LDA gives titanium-doped ZrO2 in the polar Pca2_1 phase, Ti on 6.25% of cation sites (biaxially strained (-2%) (001) film, one Zr30Ti2O64 special quasi-random supercell, monodomain state, direction 1 the long axis and direction 3 the polar axis, with P measured from fluorite) (remark: not checked against measurements) an elastic tensor component C44 of 87 GPa, an elastic tensor component C55 of 101 GPa and an elastic tensor component C66 of 147 GPa.